Computed values

DFT-r2SCAN gives a nearest-neighbor Ge_{Ga}–Al_{Ga} pair in beta-Ga₂O₃ (C2/m) (charge +1, on the Ga site with 6 O at 1.94 to 2.07 Å and the Ga site with 4 O at 1.84 to 1.87 Å, atom: O with 1 Ge at 1.77 Å, 1 Al at 1.96 Å and 1 Ga at 2.03 Å, 1.8 Å from the defect) a QTAIM atomic charge of O in the ground state of -1.37 e and an O Bader charge variation ΔQ with respect to the perfect lattice of -0.07 e.
rev-vdW-DF2//r2SCAN+rVV10 gives the etch step (*NH)(*O)2SiF + H2O(g) → (*O)2SiF(OH)···*NH2 (H2O adding across the Si-N back bond; NH in place of one of the site's O neighbours) on α-cristobalite SiO₂(101) with 4.9 Q3 silanols per nm² (1.63 nm² surface cell) (remark: not checked against measurements) an adsorption energy before reaction (negative if bound) of -0.63 eV and a reaction energy from the separated reactants to the product of -0.11 eV.
DFT-r2SCAN predicts that O-site F in amorphous Ga-Zn mixed oxide ([Ga]:[Zn] = 5:1) (site: O, original bonds: O–Ga 1.83 Å, O–Ga 1.86 Å, O–Ga 1.93 Å) (remark: a learned potential made the glass; not checked against measurements; one site in one model) has a Fermi level, counted upwards from the conduction band minimum, at which the ion takes two electrons and parts into a neutral O vacancy and a distant ion (charge +1) of 0.16 eV.
optB88-vdW//rev-vdW-DF2 gives the reaction Cu(hfac)(cod)(g) + 3/2 [Al(CH3)2Cl]2(g) + 10 H2(g) → CuAl(s) + 2 Al(CH3)3(g) + cod(g) + CH3CCH(g) + C2H4(g) + 3 HCl(g) + 2 H2O(g) + 6 HF(g) (cod: 1,5-cyclooctadiene, hfac: hexafluoroacetylacetonate) (remark: this method missed its lab check, putting depositions too far uphill) a reaction energy without zero-point or thermal corrections of 3.05 eV, a reaction free energy at 200 °C with each gas at 1 bar of 0.19 eV, a reaction free energy at 300 °C with each gas at 1 bar of -0.61 eV and a reaction free energy at 400 °C with each gas at 1 bar of -1.37 eV.
transition-state theory on rev-vdW-DF2 gives a single N adatom on bare RuAl(110) (remark: the same calculation in r2SCAN+rVV10 missed its lab check on barriers) an adatom hop rate per path along the easy diffusion direction at 25 °C of 9.5e-08 s⁻¹, an adatom hop rate per path along the easy diffusion direction at 100 °C of 0.00097 s⁻¹, an adatom hop rate per path along the easy diffusion direction at 250 °C of 36 s⁻¹ and an adatom hop rate per path along the easy diffusion direction at 400 °C of 12000 s⁻¹.
DD-r2SCAN gives a Ru_{In} center in cubic In₂O₃ (6-fold O-coordinated In site, mean distance 2.18 Å, total magnetic moment 3 μB for q = +2 and 2 μB for q = +1) a double donor level (2+/+) above E_v of 1.79 eV and a double donor level (2+/+) below E_c of 1.73 eV.
DFT-HSE06 gives a Si atom (bonded to 1 H at 1.59 Å and 3 Si at 2.34 to 2.35 Å; bonded to the added H; 7.6 Å into the Si from the other interface) at interstitial H (charge +1; 9.0 Å into the Si from the interface) in a stack of SiO₂/Si(111) stack (remark: one small model of the interface) a ground-state intrinsic atomic orbital (IAO) charge on the silicon atom of 0.22 e.
r2SCAN+rVV10 predicts that the reaction Si-O + H2S → Si-SH + H-O of one molecule with one Si-O bond in Si₂N₂O (amorphous) (one 1.64 Å bond taken as typical, glass before the molecule comes: attacked Si with 1 O and 3 N neighbours, leaving O with 2 Si at an angle of 114° to the bond) (remark: a learned potential made the glass) has a q_Bader(attacked Si) of 3.15 e and a Bader charge of the leaving oxygen of -1.63 e.
ωB97X-D3(BJ) gives the MoO(C₂H₅)F₃···Zn(C₂H₅)F product complex formed by gas-phase ligand exchange between MoOF₄ and Zn(C₂H₅)₂ (calculated as a singlet) a Mo–F distance (bond broken in the reaction) of 2.15 angstrom, a Mayer bond order of the Mo–F bond broken in the reaction of 0.40, a Zn–C distance (bond broken in the reaction) of 3.93 angstrom, a Mayer bond order of the Zn–C bond broken in the reaction of 0.00, a Mo–C distance (bond formed in the reaction) of 2.09 angstrom and a Mo-C Mayer bond order (bond formed by the reaction) of 1.14.
r2SCAN on HSE06 geometries gives a nearest-neighbor Mg_{B}–C_{B} pair in h-BN (P6₃/mmc) (at the measured lattice, charge -1, spin 1/2, about C1 symmetry, nucleus: N with 1 C at 1.41 Å and 2 B at 1.43 to 1.46 Å, 1.41 Å from the atom with the most spin) (remark: this charge is never the stable one; in a test radical the isotropic part was over 25% off the all-electron value) a ¹⁴N isotropic hyperfine coupling constant of -2.36 MHz and a nitrogen-14 anisotropic hyperfine parameter (A∥ − a)/2 of 0.62 MHz.
transition-state theory on RPBE with PBEsol's prefactor predicts that a single Ta adatom at a B step (with a triangular microfacet) of Pt(111) (remark: the same calculation in r2SCAN+rVV10 missed its lab check on barriers; the adatom is metastable, as it's lower once it enters or rearranges the surface; the program warned about an electronic state) has a single-path rate of adatom descent at the step via the hopping mechanism at 25 °C of 0.013 s⁻¹, a single-path rate of adatom descent at the step via the hopping mechanism at 100 °C of 9.6 s⁻¹, a single-path rate of adatom descent at the step via the hopping mechanism at 250 °C of 19000 s⁻¹ and a single-path rate of adatom descent at the step via the hopping mechanism at 400 °C of 1.2e+06 s⁻¹.
PBEsol on r2SCAN geometries gives vacancy-assisted Hf migration in IrAl (Pm3̄m) (begun from Hf on an Ir site and an Ir vacancy, lowest pair configuration with Hf relocated to an Al site) (remark: the same calculation in r2SCAN missed its lab check; may not be converged with the cell's size; an upper bound) an activation energy of diffusion at a fixed vacancy concentration of 3.85 eV.